DFT results

According to LAK, SnGeSe2 in Cm has a calculated E$_{gap}$ of 0.50 eV. At the PW91 level, the clinopyroxene magnesium metagermanate (001) surface (7.6 Å slab) shows an electron affinity of 4.53 eV. According to HSE06 hybrid DFT, the neutral $\mathrm{Sn_{S}}$ defect in a sheet of tin disulfide (SnS$_{2}$) (36-atom simulation cell) (remark: doubtful) has an ionization potential of 6.01 eV. At the GFN1-xTB (tight binding) level, Al$_{8}$AsP$_{7}$ in No. 156 shows a longitudinal sound velocity v$_{l}$ (polycrystalline) of 6.912 km s⁻¹, a polycrystalline shear wave velocity of 3.843 km s⁻¹ and a Debye characteristic temperature from elastic data of 458.6 K. At the r2SCAN meta-GGA level, the neutral $\mathrm{H_{i}}$ defect in CdInGaSe$_{4}$ in No. 82 (35-atom supercell, referenced to the pure elements) (remark: doubtful) shows a defect formation enthalpy ΔH$_{f}$ of 1.74 eV. At the HSE06@PBE level, the MgCdZn$_{2}$O$_{4}$ (11-20) surface in No. 156 (6.7 Å slab) shows a calculated E$_{g}$^dir of 2.822 eV. At the DFT (PBEsol) level, the neutral $\mathrm{V_{N}}$ defect (site 7 of 8) in YGaAl$_{6}$N$_{8}$ in No. 6 (32-atom simulation cell) shows an average outward breathing displacement of the defect's nearest neighbours of -0.052 Å and a maximum displacement of a host atom from its unrelaxed position of 0.105 Å. At the r2SCAN+D3(BJ) level, the (11-20) facet of LGSe (LiGaSe$_{2}$) in No. 160 (4.1 Å slab) (remark: doubtful: it includes the strain energy of another functional's geometry) shows a surface formation energy of 0.33 J/m^2. At the DFT-LDA level, the Cu$_{2}$InAlSe$_{4}$ (11-20) surface in No. 164 (3.9 Å slab) shows an electron affinity of 3.85 eV. According to HSE06@PBE, the (010) surface of In2AlPAs2 in Cm (8.4 Å film) has an electron affinity of 3.71 eV. According to DFT (PBEsol), AgPdMn$_{2}$As$_{2}$ in No. 115 (remark: not the ground state) has an a of 3.849 Å, a lattice constant c of 6.496 Å, a volumetric mass density of 8.179 g/cm^3, an average nearest-neighbor distance of 2.560 Å and a min. internuclear distance of 2.480 Å. At the HSE06 hybrid DFT level, α-sodium aluminate in No. 166 shows a calculated E$_{g}$^dir of 6.775 eV. At the DFT (PBE) level, the thortveitite-type magnesium pyroarsenate (110) surface in No. 12 (5.1 Å slab) (remark: doubtful: it includes the strain energy of another functional's geometry) shows a surface formation energy of 0.49 J/m^2. According to DFT (PBEsol), InAl$_{2}$P$_{2}$As in No. 44 has an atomic volume of 22.7 Å^3/atom. At the DFT (PBEsol) level, the B1 lead telluride (001) surface (6.4 Å slab) shows an average nearest-neighbor distance of 2.991 Å, a film thickness measured between the outermost atomic centers of 3.310 Å and a min. internuclear distance of 2.991 Å. According to AM05, YAuH2O4 in Pm (remark: doubtful: it includes the strain energy of another functional's geometry) has a formation energy per atom of -1.34 eV atom⁻¹.